At the r²SCAN level, tetragonal ReCoCu2AuGe (space group P4/nmm, no. 129) shows a density of 13.37 g/cm³, a signed distance to the hull of all other phases (positive above) of 120 meV/atom, a cohesive energy (E_coh) of 4.50 eV per atom and a density of states at the Fermi level of 0.39 per eV per atom.

Experiment gives Ni3N (hexagonal, P6322) a density of 7.66 g/cm³. According to r²SCAN, Ni3N (space group P6322) has a density of 8.22 g/cm³, a cohesive energy (E_coh) of 4.66 eV per atom and a density of states at the Fermi level of 0.528 per eV per atom.

At the r²SCAN+rVV10 level, monoclinic Ge3S5 (space group C2/c, no. 15) shows a density of 3.21 g/cm³, a signed distance to the hull of all other phases (positive above) of 23 meV/atom and a cohesive energy (E_coh) of 3.80 eV per atom.

At the r²SCAN level, cubic Ti3CrO (space group Pm-3m, no. 221) shows a density of 5.06 g/cm³, a signed distance to the hull of all other phases (positive above) of 134 meV/atom, a cohesive energy (E_coh) of 5.17 eV per atom and a density of states at the Fermi level of 0.87 per eV per atom.